Simulation summary

Compound  Symmetry  Method  Energy of formation [eV/atom]
BaTmAgSe<sub>3</sub>  Cmcm  r²SCAN+rVV10  -1.8
HfTi<sub>2</sub>Ni<sub>3</sub>PdAs<sub>4</sub>  Pm  DFT (r2SCAN)  -0.8